DFT results

- CaSnAs2 (space group I-42d): DFT-LDA volume 27.7 A^3/atom